We ran r2SCAN+rVV10 on Na$_{2}$Ca$_{3}$Cl$_{8}$ (space group C2/m) and found that its bulk over shear modulus is 3.03, its longitudinal sound speed is 3.43 km/s, its transverse sound speed is 1.64 km/s, its mean sound speed is 1.85 km/s, its Debye temperature is 183 K and its minimum lattice thermal conductivity is 0.41 W/(m K).
We ran r²SCAN on Y4Mg3Ni2 (space group P2/m) and found that its electrons per atom (filled shells, Y 4d) is 2.4, its band centre from the Fermi level (filled shells, Y 4d) is -1.57 eV, its electrons per atom (filled shells, Ni 3d) is 8.9 and its band centre from the Fermi level (filled shells, Ni 3d) is -1.99 eV.
We ran r²SCAN on RhPd$_{2}$AuIn$_{4}$ (space group R$\bar{3}$m) and found that its absorption of a small sphere in water (400 to 700 nm) is 23 μm²/μm³ and its absorption of a small sphere in water (700 to 1350 nm) is 5.7 μm²/μm³.
When Ba4SbAsI2 (space group P2/m) is calculated with r2SCAN+rVV10, the formation energy is -1.71 eV/atom.
We ran r2SCAN+rVV10 on Pb$_{2}$InUS$_{6}$ (space group R3) and found that its electron density of states mass is 6.3 m_e, its effective density of conduction states at 300 K is 3.9e+20 per cm³, its distance to the next conduction band of its spin is 0.06 eV, its hole density of states mass is 25 m_e, its effective density of valence states at 300 K is 3.1e+21 per cm³ and its distance to the next valence band of its spin is 0.18 eV.
We ran r²SCAN on Hf$_{2}$Fe$_{2}$Co$_{5}$ (space group Fmmm) and found that its formation energy is -0.20 eV/atom.
We ran r²SCAN on Cu$_{3}$Sn(PO$_{4}$)$_{4}$ (space group Pm) and found that its formation energy is -1.76 eV/atom.
When SrNi$_{2}$Ga$_{5}$ (space group Immm) is calculated with r²SCAN, the unscreened plasma energy of free electrons is 4.77 eV, the least unscreened plasma energy over polarisations is 4.19 eV, the lowest plasmon is 13.62 eV, the plasmonic quality −ε1/ε2 at 633 nm is 0.44, the sunlight absorbed by an opaque piece is 37 % and the daylight through a 10 nm film is 28 %.